| Crystal | Space group | Case | Method | Remark | Result |
|---|---|---|---|---|---|
| Co–Os pair (neutral atoms, isolated) | - | lowest electronic state located, positive if the negative end points away from Os | scalar-relativistic r2SCAN | - | dipole moment with the atoms 0.8 Å apart 0.41 D; dipole moment with the atoms 0.9 Å apart 0.41 D; dipole moment with the atoms 1 Å apart 0.50 D; dipole moment with the atoms 1.1 Å apart -0.46 D; dipole moment with the atoms 1.2 Å apart -0.37 D; dipole moment with the atoms 1.3 Å apart -0.24 D |
| amorphous In-Ga-Zn-O (In:Ga:Zn = 5:1:6) | - | O atom (neighbours Ga at 1.96 Å (which has 4 O), Zn at 2.00 Å (4 O), In at 2.23 Å (6 O); H at 1.94 Å; 1.94 Å from the defect) with the most spin in its sphere at interstitial H (charge 0; as H on metal; nearest metals Ga at 1.8 Å, Zn at 2.6 Å, Zn at 2.7 Å, Ga at 2.7 Å and In at 3.1 Å) | HSE06 on r2SCAN geometries | a learned potential made the glass; this form is never the stable one in HSE06 | ¹⁷O isotropic hyperfine coupling constant -75.0 MHz; ¹⁷O hyperfine coupling A_xx (smallest-magnitude principal value) -16.0 MHz; intermediate-magnitude principal component of the oxygen-17 hyperfine interaction -17.0 MHz; ¹⁷O hyperfine principal value (largest in magnitude) -194 MHz |
| gaseous TaCl3(O2CH) | - | name: trichloro(formato)tantalum | ωB97M-V//ωB97X-D3(BJ) | not checked against measurements | adiabatic ionization energy (AIE) 7.13 eV |
| CH4 adsorbate on a clean amorphous InGaZnO4 substrate | - | molecularly adsorbed at 0.86 per nm² | HSE06-D3//r2SCAN+rVV10 | not checked against measurements; one small patch, and a learned potential made the glass | adsorption energy, defined as E(adsorbate/surface) − E(surface) − E(free adsorbate) -0.38 eV |
| regular In-O bond near the interface between a-Al2O3 and the bixbyite-structure In2O3(001) beneath it | - | 0.6 Å into the bixbyite In2O3 from interface 2, total charge 0, reaction: In-O + H2O → In-OH + H-O | r2SCAN+rVV10 | one path at one site in one model; the reactants have a lower arrangement; not checked against measurements | E_a (forward) 0.65 eV; energy difference between final and initial states, E_f − E_i 0.38 eV |
| β-Si3N4(0001) terminated with 6.0 NH2/nm² and 6.0 NH/nm² | - | etch step (*N)SiF3 + H2O(g) → *NH + SiF3(OH)(g) (H2O breaking the last Si-N back bond; once the site has reacted with 2 HF; the site also has a dative bond), 1.50 nm² surface cell | r2SCAN+rVV10 | the reference surface relaxed to a lower form | atomic charge of the reacting Si atom at the transition state from Bader analysis 3.33 e; atomic charge of the reacting N atom at the transition state from Bader analysis -2.27 e; atomic charge of the reacting O atom at the transition state from Bader analysis -1.29 e; atomic charge of the reacting H atom at the transition state from Bader analysis 0.60 e |
| Ta substituting for Co at the Σ11 (113)[1-10] symmetric tilt grain boundary in fluorite CoSi2 | - | 1.07 solute atoms per nm² | PBEsol | not checked against measurements | segregation energy at the most favorable site relative to the corresponding bulk CoSi2 site, negative if segregating -2.23 eV |
| the reaction SiClN(CH3)2* → N(CH3)2* + SiCl* on Si-terminated tetragonal WSi2(112) | - | - | r2SCAN+rVV10//rev-vdW-DF2 | the same calculation in rev-vdW-DF2 missed its lab check | forward activation barrier from the adsorbed reactant 0.12 eV |
| AlSb | F-43m | interstitial Ru | G₀W₀@r2SCAN + r2SCAN+rVV10 relaxation energies | a lower state may be missing; spin-orbit coupling matters here, and is left out; less sure for a partly filled d or f shell; a charge may not be stable; not converged with the cell's size; not checked against measurements | (1+/2+) double donor level above the valence band 0.20 eV |
| gaseous aluminium trifluoride (AlF3) | - | F atom (bonded to Al; one of 3 alike), in the isolated-molecule limit | RPBE ΔSCF on r2SCAN+rVV10 geometries | its lab check passed, but lacked some of these elements | F 1s XPS binding energy on the vacuum scale with single-line experimental calibration 692.97 eV; E_B(F 1s) − E_B(F 1s, F bonded to H in HF gas) -1.34 eV |
| SiCl4 on freestanding 1L-WS2 | - | molecularly adsorbed at 0.72 per nm² | r2SCAN+rVV10 | - | net charge of the adsorbed species by Bader partitioning -0.01 e; adsorption-induced vacuum level shift -0.05 eV |
| the gas-phase dissociative electron attachment e⁻ + tBu-dad → (CH3)3CNCHCHNC(CH2)(CH3)2 + H⁻ | - | parent molecule: 1,4-di-tert-butyl-1,4-diazabutadiene | ωB97M-V//ωB97X-D3(BJ) | not checked against measurements | reaction threshold energy from thermochemistry at 0 K 3.58 eV |
| wurtzite-type ZnO with beryllium substituted on 8.33% of the cation sites | - | (0001) film, -2% epitaxial strain, one Zn44Be4O48 SQS supercell, single-domain state | r2SCAN+rVV10 | not checked against measurements | e33 1.04 C m⁻²; e31 -0.79 C m⁻²; e15 -0.60 C m⁻²; effective piezoelectric stress coefficient e31,f of a clamped film -1.27 C m⁻² |
| exchange reaction ReCl5(g) + Si2H6(g) → ReHCl4(g) + SiH3SiH2Cl(g) | - | - | ωB97M-V//ωB97X-D3(BJ) | not checked against measurements; strong spin-orbit coupling is left out | ΔH‡ (298 K, triplet path, vs. separated reactants) 37.5 kJ mol⁻¹ |
| wurtzite ZnO | - | copper interstitial (Cu_i) | DD-RSH-CAM + a hydrogenic model with r2SCAN's band mass | a lower state may be missing; less sure for a partly filled d or f shell; the host's gap may be too wide; this method missed its lab check | (0/1+) donor level above the valence band 3.91 eV; (0/1+) donor level below the conduction band 0.03 eV |
| bare (0001) face of ruthenium | - | tetrakis(dimethylamido)hafnium adsorbed on a full inhibitor layer of N,N-dimethylaniline (bound by PhNMe2 → C8H10N* + ½ H2; 1.9 per nm²), less one molecule per cell,, 1.57 nm² supercell | optB88-vdW//r2SCAN+rVV10 | not checked against measurements | molecular E_ads, negative for exothermic adsorption -1.99 eV |
| c-Si | - | arsenic interstitial (As_i), M_tot = 0 μ_B at q = +1, M_tot = 1 μ_B at q = 0 | HISS | one vibration describes it poorly; such barriers missed their lab check, and real ones can be far lower | classical hole capture barrier at charge 0 from the configuration coordinate diagram 0.23 eV; Marcus barrier height for hole trapping at the defect with charge 0 0.01 eV |
| aqueous [Ce(C2H5NO2)(OH)(H2O)5]³⁺ | - | dodecahedral, singlet, ligand bound by 2 carboxyl O, protonated at amine N; ligand, in any protonation state: glycinate | ωB97M-V/SMD//B3LYP-D4 with 12 explicit outer waters | - | total intrinsic atomic orbital (IAO) charge on the outer waters 0.72 e |
| amorphous Ga-Zn oxide (Ga:Zn = 1:5) | - | Zn atom (with a share of the trapped electrons; neighbours O at 1.99, 2.00 and 2.12 Å; nearest metal Zn at 2.46 Å; 1.77 Å from the defect) at an O vacancy holding one H (charge -1; as H on metal; the missing O was bonded to 4 Zn; nearest metals Zn at 1.4 Å, Zn at 1.6 Å, Zn at 1.8 Å, Zn at 2.2 Å and Zn at 3.6 Å) | HSE06 ΔSCF on r2SCAN geometries | not checked against measurements; a learned potential made the glass; metals trap two of the electrons, and in HSE06 such forms are almost never as stable as charge +1; without the cell's charged background, about 0.2 eV higher per unit of positive charge | Zn 2p chemical shift in binding energy, referenced to the average of all Zn sites in the defect-free film 0.15 eV |
| a Ga vacancy near the interface of Al2O3 on GaN(0001) | - | 4.2 Å into the GaN from interface 2, the N face, (000-1), of GaN against Al2O3, at a site bonded to 4 N | r²SCAN | one site in one model; the same calculation in HSE06 missed its lab check | effective U for charge state -1 0.35 eV; effective U for charge state -2 0.41 eV |
| amorphous SiO2 with 4.1 OH/nm² | - | band of the Si-O stretch of OH bonded to Si (mixed with the motion of the slab's own bonds; the higher in wavenumber of 2 such; one mode per cell) at the reacting site before the step O-H* + SiHCl3 → O-SiHCl2* + HCl, cell area 1.5 nm² | PBEsol | not checked against measurements; one small patch, and a learned potential made the glass | infrared intensity I_⊥ (per cell, field perpendicular to the surface plane) 52 km/mol |
| interstitially incorporated Na in amorphous Si4O5N2 | - | E_F at midgap | PBEsol on r2SCAN geometries | not checked against measurements; a learned potential made the glass | preferred charge state 1 e |
| reactant complex (RC) of the oxidative addition MoCl4(g) + SiH4(g) → MoH(SiH3)Cl4(g) | - | S = 1 | PBE0-D3(BJ)//ωB97X-D3(BJ) | not checked against measurements | enthalpy at 298 K with respect to the infinitely separated reactants -11.0 kJ mol⁻¹ |
| aqueous conversion of [CrO2F2] (tetrahedral, singlet) to [CrO2F2(H2O)] (square pyramidal, singlet) | - | reaction balanced with liquid water | r2SCAN-D4/SMD//B3LYP-D4 with no outer waters | not checked against measurements | standard free energy change ΔG° at 25 °C 8.3 kJ mol⁻¹ |
| hexagonal LaCu2 | #191 | relaxed using the r2SCAN functional | HSE06 | - | ρλ along the a axis at constant λ 10.0 ×10⁻¹⁶ Ω m²; (ρ₀λ)_c, constant mean free path 16.2 ×10⁻¹⁶ Ω m²; ρ_0λ from the directionally averaged conductivity in the constant-mean-free-path approximation 11.5 ×10⁻¹⁶ Ω m² |
| gaseous SiMeBr | - | name: bromo(methyl)silicon | binary-encounter-Bethe (BEB) theory on Hartree-Fock orbitals with an ωB97M-V threshold | not checked against measurements | electron-impact total ionization cross section (TICS) at 10 eV 0.280 Å²; electron-impact total ionization cross section (TICS) at 12 eV 0.903 Å²; electron-impact total ionization cross section (TICS) at 15 eV 2.46 Å²; electron-impact total ionization cross section (TICS) at 20 eV 5.09 Å²; electron-impact total ionization cross section (TICS) at 30 eV 8.31 Å²; electron-impact total ionization cross section (TICS) at 50 eV 10.4 Å² |
| Mn–Ru pair (neutral atoms, isolated) | - | lowest state found, impact parameter b = 0, vs. E_cm | scalar-relativistic MP2 | not checked against measurements; less sure, as one determinant describes the pair poorly | minimum approach distance at an energy of 1000 eV 0.598 Å |
| first saddle point on the reaction path for Ge–O bond rupture by NH3 in water-solvated Ge(OH)3-OGe(OH)3 (cluster model for GeO2) | - | 3 further explicit waters, etchant at 1 mol/L, associative path; at this point: Ge-N forms | ωB97M-V/SMD//B3LYP-D4 | - | WBI of the Ge–O bond to the leaving group 0.74; q_IAO(central Ge) 1.75 e; q_IAO(leaving O) -0.94 e; WBI of the forming Ge–N bond 0.12 |
| thermal ALD of Mo3Si on Si-terminated Mo3Si(110) from MoO2Cl2, then SiH2Cl2 | - | doses: 10 Pa for 2 s then 100 Pa for 10 s, with 5 s purges | a mean-field microkinetic model on r2SCAN+rVV10//rev-vdW-DF2 (worse than guessing on published processes) | this model missed its lab check; some by-products' volatility is assumed; saturation is unsure, as dense layers rebuild the surface; no growth of Mo3Si, with solid SiO2 favoured; that may be false, as this functional puts deposition too far uphill | net growth per cycle of molybdenum at a deposition temperature of 100 °C 0.00 atoms/nm²; net growth per cycle of silicon at a deposition temperature of 100 °C 0.00 atoms/nm²; net growth per cycle of molybdenum at a deposition temperature of 200 °C 0.00 atoms/nm²; net growth per cycle of silicon at a deposition temperature of 200 °C 0.00 atoms/nm²; net growth per cycle of molybdenum at a deposition temperature of 300 °C 0.00 atoms/nm²; net growth per cycle of silicon at a deposition temperature of 300 °C 0.00 atoms/nm² |
| bare C54-TiSi2(001) | - | surface Ti atom (bonded to H and 8 Si; 0.1 Å above the adsorbate-free surface's top heavy atom) beside intact adsorbed SiH4, coverage 0.64 per nm² | r2SCAN on r2SCAN+rVV10 geometries | the thin slab distorts; the surface is metastable, as it has a lower form | atoms-in-molecules (AIM) charge on Ti in the ground state 1.29 e; final-state Bader charge of Ti, including the core-hole charge 0.89 e |
| amorphous In-Ga-Zn oxide (In:Ga:Zn = 3:1:2) | - | O atom (bonded to 1 In and 3 Zn; 2.64 Å from the defect) at interstitial H (charge -1; as H on metal; nearest metals Ga at 1.6 Å, In at 2.2 Å, Zn at 3.2 Å, Zn at 3.3 Å and Zn at 3.3 Å) | r²SCAN | not checked against measurements; a learned potential made the glass; usually not the lowest form at this charge; without the cell's charged background, about 0.2 eV higher per unit of positive charge; with the core hole its sign may differ | O 1s BE shift (initial state only) vs. mean O BE of the defect-free film 0.40 eV; initial-state ΔBE(O 1s) vs. the same atom without the defect 0.05 eV |
| W | Pm-3n | dissolved Cu | optB86b-vdW on r2SCAN geometries | the same calculation in r2SCAN missed its lab check | equilibrium activation enthalpy of interstitial diffusion, with its most stable site as the zero of energy 5.17 eV |